According to PBE0-D3(BJ), gaseous [FeCl3]2 (remark: a ground state's spin is unsure) has a closest Fe-Cl separation between the central atom and its ligands of 2.122 Å, a longest center-to-ligand Fe-Cl distance of 2.318 Å, an IAO net atomic charge on the central iron atom of 1.49 e, a QTAIM charge on the central Fe of 1.57 e and a distance between the two central atoms of 3.178 Å.